DFT results

At the r2SCAN+rVV10 level, one Mn atom on free-standing nanoporous graphene with a H-terminated one-ring pore (6 C atoms removed, 6 rim atoms each bonded to one H) (remark: not checked against measurements; assumes that the spin changes freely) shows a through-plane migration barrier across the sheet from the landing site of 1.57 eV. At the rev-vdW-DF2 level, CH2CHCHCH adsorbed on Al-terminated θ-CuAl2(001) shows a shortest C–Al bond length between adsorbate and surface of 2.03 Å, a maximum C-H bond length within the adsorbate of 1.11 Å and a max. C-C bond length (adsorbate) of 1.51 Å. According to ωB97M-V/SMD//B3LYP-D4, the third transition state in the aqueous cleavage of the Si-O bond of Si(OSiH3)2F-OSiH3 (a cluster model of SiO2) by two HF (3 further explicit waters, etchant at 1 mol/L, its parts already together, associative path; at this point: Si-O breaks) has a Si-O Wiberg bond order (bond to the leaving group) of 0.24, an IAO charge on the central Si atom of 1.99 e and a q_IAO(leaving O) of -0.86 e. According to r2SCAN meta-GGA, Gd-substituted m-phase ZrO2 (P21/c) with a Gd cation fraction of 12.5% and a compensating O-vacancy fraction of 3.12% (clamped to the polar phase's (001) plane at -2% biaxial strain, in its own lowest orientation, one quasi-random Zr28Gd4O62 cell) (remark: not checked against measurements) has an orientationally averaged static dielectric constant, clamped cell of 19.2, a clamped out-of-plane static dielectric constant with the long axis normal to the film and the 2-fold axis in-plane of 16.9, a mean optical dielectric constant of 4.74, a lowest principal clamped static permittivity ε^S of 16.7, an intermediate principal clamped static permittivity ε^S of 19.9 and a maximum principal value of the clamped static dielectric tensor (constant strain) of 20.9. According to ωB97M-V//ωB97X-D3(BJ), the gas-phase ion-pair formation e⁻ + Cu(OH)(Me-amd) → Cu(OH)⁻ + Me-amd⁺ (rearranged) + e⁻ (Me-amd: N,N'-dimethylacetamidinato) (remark: not checked against measurements) has a thermodynamic threshold (T = 0 K) of 9.94 eV. According to r2SCAN-D4//ωB97X-D3(BJ), the gas-phase dissociative ionization e⁻ + SeOF2 → SeF2 + O⁺ + 2 e⁻ (remark: not checked against measurements) has a thermodynamic threshold (T = 0 K) of 18.45 eV. According to HSE06 on r2SCAN+rVV10 geometries, HfO2 in the tetragonal P42/nmc structure with Ta replacing 6.25% of the cations and N replacing 3.12% of the anions (stress-free, one quasi-random Hf30Ta2O62N2 cell) (remark: the same calculation in r2SCAN+rVV10 missed its lab check; the tetragonal cell is distorted, and is tetragonal only on average) has an energy relative to the polar o-phase (Pca2_1) of 59.7 meV per formula unit. According to B2GP-PLYP-D3(BJ)//ωB97X-D3(BJ), the gas-phase dissociative ionization e⁻ + CCl3I → CCl2I⁺ + Cl + 2 e⁻ (remark: this method's mean absolute error is over its lab check's limit) has a thermodynamic threshold (T = 0 K) of 10.54 eV. At the r2SCAN on r2SCAN+rVV10 geometries level, intact adsorbed EtSH on anatase TiO2(001) hydroxylated to 4.7 terminal OH groups/nm² (coverage 0.78 per nm²) (remark: the real surface's full reconstruction is left out) shows a vacuum level (VL) shift due to the adsorbate, referenced to the adsorbate-free surface of -0.48 eV. According to HSE06 ΔSCF, an In atom (bonded to 5 O at 2.07 to 2.21 Å; 2.6 Å from the defect's centre; 4.5 Å into the amorphous InGaZnO4 from the interface) at an O vacancy (charge +2; 5.2 Å into the amorphous InGaZnO4 from the interface) in a stack of amorphous HfO2/amorphous InGaZnO4 heterostructure (remark: atoms' shifts narrowly missed their lab check; one small model of the interface; includes a wider rearrangement of the stack; atoms move off their sites) has an In 3d core-level shift with respect to the mean binding energy in the interior of a-InGaZnO4 without the defect of 0.32 eV. At the rev-vdW-DF2 level, Ni/Si-terminated NiSi(111) with adsorbed cyclo-CH(SiCl3)CHCHCHCH (remark: this method missed its lab check) shows an adsorption energy ΔE_ads (exothermic negative) of -1.94 eV and an energy of formation from HCl(g), SiH4(g), CH4(g) and H2(g) of 1.50 eV. At the RPBE//rev-vdW-DF2 level, CH3C(C)OH* → CH3CC* + OH* on Ru(0001) (remark: not checked against measurements) shows a reaction energy with each species adsorbed separately of -0.14 eV. At the LAK on r2SCAN geometries level, a Zn atom (bonded to 4 O; 3.54 Å from the defect) at interstitial H (charge +1; as a hydroxyl; nearest metals Zn at 2.6 Å, In at 2.7 Å, In at 2.8 Å, Ga at 3.2 Å and Ga at 3.2 Å) in amorphous InGaZnO4 with a low mass density of 5.53 g cm⁻³ (remark: such values missed their lab check; a learned potential made the glass; includes a lasting rearrangement of the glass) shows a ⁶⁷Zn quadrupolar coupling constant C_Q of 21.3 MHz. At the TASK on r2SCAN geometries level, rhombohedral InGaZnO4 (R3m) with Si substituting for 11.1% of the Zn (1.4×10²¹ dopants per cm³) (crystal with Ga and Zn in separate layers, periodic array of neutral dopants, at the undoped r2SCAN lattice, no spin-orbit coupling) (remark: the same calculation in HSE06 missed its lab check) shows a Fermi energy measured from the top of the valence band of 4.429 eV, an increase in the optical gap ΔE_g,opt of 1.763 eV, an electron optical effective mass of 0.642 m_e and a bare plasma frequency ω_p of 2.42 eV. At the transition-state theory on r2SCAN+rVV10 level, the reaction MoO2Cl2 → MoOCl2* + O* at a full inhibitor layer of HCOOH (bound by HCOOH → CHO2* + ½ H2; 7.2 per nm²) on bare Mo(110) slab (1.54 nm² cell, gas at 10 Pa) (remark: not checked against measurements; from a constrained structure, not a true saddle; the adsorbed precursor is ionized, so this holds only at about one per cell; the product can fall back, so it assumes a further step that takes 1 s; with estimated vibrations) shows a log10(net TOF / s⁻¹) at 250 °C, without competing reactions of -6.2, a log10(net TOF / s⁻¹) at 400 °C, without competing reactions of -8.0 and a log10(net TOF / s⁻¹) at 550 °C, without competing reactions of -9.1. At the HSE06 on r2SCAN+rVV10 geometries level, polar orthorhombic (Pca21) ZrO2 with Gd on 6.25% of the cation sites and compensating vacancies on 1.56% of the O sites ((111) film at -1% biaxial strain, one quasi-random Zr30Gd2O63 cell, uniform polarization reversal with the polar and spacer layers swapping roles) (remark: not checked against measurements) shows an activation barrier for ferroelectric switching of 20.8 meV per formula unit. At the rev-vdW-DF2 level, atomic O adsorbed on Si-terminated PtSi(011) (axes b < a < c) (remark: the surface itself rearranges) shows a shortest O–Si bond length between adsorbate and surface of 1.67 Å. According to HSE06 on r2SCAN geometries, interstitial Cl at the Frank partial of interstitial type in Si (space group Fd-3m) (Burgers vector 1/3⟨111⟩, line along ⟨110⟩, fault plane (111), core structure: 5/7 ring, with every atom fourfold, one defect per 15.4 Å of line) (remark: not checked against measurements) has a thermodynamically stable defect charge state at the core, midgap Fermi level of 1 e, a thermodynamically stable defect charge state in bulk, midgap Fermi level of 1 e and an ε(+1/0) − E_VBM in the bulk of 1.10 eV. At the ωB97M-V//ωB97X-D3(BJ) level, the gas-phase dissociative electron attachment e⁻ + Al(GeH3)Cl2 → Al(GeH3)Cl + Cl⁻ (remark: not checked against measurements) shows a thermodynamic threshold (T = 0 K) of 1.44 eV. According to RPBE ΔSCF on r2SCAN+rVV10 geometries, a surface Ti atom (bonded to 8 Si, and to Cl of the adsorbate; level with the adsorbate-free surface's top heavy atom; one of 2 alike) beside intact adsorbed SiHCl3 on clean (001) face of TiSi2 in the C54 structure (coverage 0.64 per nm²) (remark: its lab check passed, but had no case like this; the thin slab distorts; the surface is metastable, as it has a lower form; its calibration, in a metal, may not carry over; at best metastable, as a reacted form is lower) has a binding energy of the Ti 2p3/2 photoemission line (zero at the Fermi level, calibrated using one measured line) of 453.85 eV. At the HSE06 hybrid DFT level, As_Al in AlN (charge +1, spin 1/2, about Cs symmetry, nucleus: Al with 4 N at 1.87 to 1.91 Å, 1.91 Å from the atom with the most spin) (remark: this charge is never the stable one; the isotropic part lacks core polarization) shows a principal ²⁷Al hyperfine coupling of smallest magnitude of -6.64 MHz, an intermediate-magnitude principal component of A(²⁷Al) of -8.41 MHz and a principal ²⁷Al hyperfine coupling of largest magnitude of -9.19 MHz. According to RPBE on rescaled PBEsol geometries, the step along [011] on the (100) surface of TiN (space group Fm-3m) (unreconstructed, one layer high, from the vicinal (3 -1 1) surface with terraces 4.5 Å wide, lowest-energy edge termination in PBEsol at midway chemical potentials, whose least coordinated atom is N with 3 neighbours, with 0.5 more N atoms per period than the crystal and its terraces would have) (remark: such dipoles came out smaller than the few measured ones) has a dipole moment per step-edge period μ_step (positive for a work function decrease) of -0.629 D. At the GGA-PBEsol level, the 180° polarization domain wall on (31-40) in wurtzite-structure GaN (an IDB* with a kink every 3½ cells, whose step moves those kinks) (remark: not checked against measurements) shows a domain wall energy density of 355.3 mJ/m², an E_a for one-step motion of the whole domain wall, per unit area of 147.3 mJ/m² and a ΔP across the domain wall of 267.6 μC cm⁻². According to transition-state theory on rev-vdW-DF2//r2SCAN+rVV10, the etch step (*O)3SnF + H2O(g) → (*O)2SnF(OH)···*OH (H2O adding across the Sn-O back bond; Sn in place of the reacting Si atom) on α-cristobalite SiO2(101) with 4.9 single silanols per nm² (1.63 nm² cell) (remark: r2SCAN+rVV10 missed its lab check on barriers) has a log10 of the forward rate per vacant site (s⁻¹) from the gas at a reactant partial pressure of 1 Torr and 250 °C of 4.4, a log10 of the forward rate per vacant site (s⁻¹) from the gas at a reactant partial pressure of 1 Torr and 600 °C of 3.5, a log₁₀[k(25 °C)/s⁻¹] for reaction from the adsorbed complex of 4.6, a log₁₀[k(250 °C)/s⁻¹] for reaction from the adsorbed complex of 8.3 and a log₁₀[k(600 °C)/s⁻¹] for reaction from the adsorbed complex of 10.2. According to r2SCAN meta-GGA, an In atom (bonded to 5 O; 3.88 Å from the defect) at an O vacancy (charge +2; the missing O was bonded to 3 In and 1 Zn; nearest metals In at 2.3 Å, Zn at 2.5 Å, In at 2.7 Å, In at 3.2 Å and In at 3.3 Å) in amorphous In-Zn mixed oxide with a molar In-to-Zn ratio of 1:2 (remark: such values missed their lab check, which had only other elements; a learned potential made the glass) has a quadrupole coupling constant C_Q of ¹¹⁵In of 171 MHz and an EFG asymmetry parameter η of 0.82. At the HSE06 on r2SCAN geometries level, P-substituted SiGe (F-43m, 1.56% P occupancy on the Si site, 3.7×10²⁰ cm⁻³) (ordered alloy, periodic array of neutral dopants, at the undoped r2SCAN lattice, no spin-orbit coupling) (remark: this method missed its lab check) shows a computed change in the gap between the host-like VBM and CBM on doping of -0.019 eV. According to HSE06 hybrid DFT, P_S in free-standing monolayer 1T-SnS2 (remark: such sites, shapes and spins missed their lab check) has a total magnetic moment (spin only) in charge state 0 of 1 Bohr magnetons, a d_NN(P–Sn), q = 0 of 2.56 Å, a Q_B(P) at q = 0 of -0.54 e, a total magnetic moment (spin only) in charge state -1 of 0.0 Bohr magnetons, a d_NN(P–Sn), q = -1 of 2.54 Å and a Q_B(P) at q = -1 of -0.68 e. At the r2SCAN meta-GGA level, tetragonal (P42/nmc) ZrO2 with Y on 12.5% of the cation sites and Mo on 6.25% of the cation sites (stress-free, one quasi-random Zr26Y4Mo2O64 cell) (remark: not checked against measurements; the tetragonal cell is distorted, and is tetragonal only on average) shows a mean optical dielectric constant of 5.04. According to PBEsol on r2SCAN geometries, manganese hopping between interstitial positions in Ta (space group Im-3m, no. 229) (remark: the same calculation in r2SCAN missed its lab check; a lower path may be missing) has a highest saddle-point energy relative to the substitutional solute of 3.28 eV. According to PBE0-D3(BJ)/SMD//B3LYP-D4 with no outer waters, [In(H2O)6]³⁺(aq) + C2H8N2(aq) ⇌ [In(C2H8N2)(H2O)4]³⁺(aq) + 2 H2O (ligand, in any protonation state: ethylenediamine) (remark: the same calculation in ωB97M-V/SMD missed its lab check; the method's mean absolute error on like measurements is 8.8 log units) has a decadic logarithm of the complexation constant at 25 °C of 18.3. According to harmonic transition-state theory on r2SCAN+rVV10//rev-vdW-DF2, the reaction SiN(CH3)2* → N(CH3)2* + Si* on Si-terminated CoSi2(111) (remark: the same calculation in rev-vdW-DF2 missed its lab check on barriers; the saddle has no imaginary mode on a rigid slab) has a log10 k_fwd (s⁻¹) at 200 °C of 5.6, a log10 k_fwd (s⁻¹) at 300 °C of 6.8, a log10 k_fwd (s⁻¹) at 400 °C of 7.7 and a 300 °C reverse rate constant per site at unit coverages, log10(k/s⁻¹) of 9.2. At the HSE06 hybrid DFT level, Ru on Ti's site in tetragonal BaTiO3 (space group P4mm) (remark: the perfect host is probably unstable at 0 K) shows a minimum Ru–O interatomic distance in charge state +1 of 1.85 Å, an off-center displacement of Ru (charge state +1) of 0.13 Å, a minimum Ru–O interatomic distance in charge state 0 of 1.93 Å, an off-center displacement of Ru (charge state 0) of 0.14 Å, a minimum Ru–O interatomic distance in charge state -1 of 2.04 Å and an off-center displacement of Ru (charge state -1) of 0.13 Å.